{"formula": "monoclinic ScHf₅N₄", "sg": "C2/m", "case": "Cuᵢ center", "xc": "DFT (r2SCAN)", "binding energy of one added Cu atom [eV]": -1.84, "volume that one added Cu atom takes up [Å³]": 14.2, "change of the cell's net moment with one Cu atom added [μB]": 0.00}
{"formula": "hexagonal Cu₃Si", "sg": "P6₃/mmc", "case": "Cuᵢ center", "xc": "DFT (r2SCAN)", "binding energy of one added Cu atom [eV]": -2.55, "volume that one added Cu atom takes up [Å³]": 21.6, "change of the cell's net moment with one Cu atom added [μB]": 0.00}
{"formula": "triclinic Hf₇SiO₁₆", "sg": "P1", "case": "Cuᵢ center", "xc": "DFT (r2SCAN)", "remark": "with the framework broken", "binding energy of one added Cu atom [eV]": -3.45}
{"formula": "rhombohedral KBS₂", "sg": "R-3c", "case": "Cuᵢ center", "xc": "r²SCAN+rVV10", "binding energy of one added Cu atom [eV]": -1.64, "volume that one added Cu atom takes up [Å³]": -9.4, "change of the cell's net moment with one Cu atom added [μB]": 1}
{"formula": "rhombohedral MgCdO₂", "sg": "R-3m", "case": "Cuᵢ center", "xc": "DFT (r2SCAN)", "remark": "may include the filling of a band", "binding energy of one added Cu atom [eV]": -4.72}
{"formula": "monoclinic Ti₅N₂", "sg": "C2/c", "case": "Cuᵢ center", "xc": "DFT (r2SCAN)", "binding energy of one added Cu atom [eV]": -1.97, "volume that one added Cu atom takes up [Å³]": 14.2, "change of the cell's net moment with one Cu atom added [μB]": 0.00}
{"formula": "tetragonal TiVC", "sg": "I-42d", "case": "Cuᵢ center", "xc": "DFT (r2SCAN)", "binding energy of one added Cu atom [eV]": -1.85, "volume that one added Cu atom takes up [Å³]": 8.2, "change of the cell's net moment with one Cu atom added [μB]": 0.00}
{"formula": "triclinic CaGd₄O₇", "sg": "P-1", "case": "Cuᵢ center", "xc": "DFT (r2SCAN)", "binding energy of one added Cu atom [eV]": -3.75, "volume that one added Cu atom takes up [Å³]": 8.8, "change of the cell's net moment with one Cu atom added [μB]": 1}
{"formula": "alpha-SrSiO₃", "case": "Cuᵢ center", "xc": "DFT (r2SCAN)", "binding energy of one added Cu atom [eV]": -3.59, "volume that one added Cu atom takes up [Å³]": 6.9, "change of the cell's net moment with one Cu atom added [μB]": 1}
{"formula": "Dy2FeN3", "sg": "Immm", "case": "interstitial Cu", "xc": "DFT (r2SCAN)", "remark": "may include the filling of a band", "binding energy of one added Cu atom [eV]": -3.96}
{"formula": "hexagonal Nb₃AlC₂", "sg": "P6₃/mmc", "case": "Cuᵢ center", "xc": "DFT (r2SCAN)", "binding energy of one added Cu atom [eV]": -0.49, "volume that one added Cu atom takes up [Å³]": 6.7, "change of the cell's net moment with one Cu atom added [μB]": 0.00}
{"formula": "tetragonal Pd₅Cd₂Tl", "sg": "I4/mmm", "case": "Cuᵢ center", "xc": "DFT (r2SCAN)", "binding energy of one added Cu atom [eV]": -2.35, "volume that one added Cu atom takes up [Å³]": 22.3, "change of the cell's net moment with one Cu atom added [μB]": 0.00}